Simulation summary

- Cs3Sb2I9 in P63/mmc, (10-10) surface: r2SCAN surface energy per unit area 0.06 J/m²
- TiMnFe4 intermetallic in P-3m1, no. 164, (11-21) slab: r2SCAN surface energy per unit area 2.34 J/m²
- Fe7Co2 intermetallic in P-3m1, no. 164, (10-10) slab: r2SCAN surface energy per unit area 2.77 J/m²
- SrCa(CO3)2(110) surface in Pmc21, no. 26: r²SCAN+rVV10 surface energy per unit area 0.78 J/m²
- Sr3ZnAs2O9(11-21) surface in P-3m1, no. 164: r2SCAN (remark: perhaps lowered by a distortion) surface energy per unit area 0.64 J/m²
- RuTaO4 (ruthenium tantalum oxide) in I41md, no. 109, (100) slab: r2SCAN surface energy per unit area 1.19 J/m²
- LaAg2Al3 in P6/mmm, (11-21) surface: r2SCAN surface energy per unit area 1.16 J/m²
- ordered Mn3Ge0.5Si0.5(100) surface in P4/mmm, no. 123: r2SCAN surface energy per unit area 1.88 J/m²
- In2BiP in I-42d, (102) surface: r²SCAN+rVV10 surface energy per unit area 0.58 J/m²
- CuGaSeS(101) surface in I212121, no. 24: r2SCAN surface energy per unit area 0.51 J/m²
- Hf3Ni7 intermetallic in P-1, no. 2, (2-21) slab, no spin: r2SCAN surface energy per unit area 2.46 J/m²
- Ba3Bi2O8 (barium bismuth oxide) in R-3m, no. 166, (01-15) slab: r2SCAN (remark: perhaps lowered by a distortion) surface energy per unit area 0.52 J/m²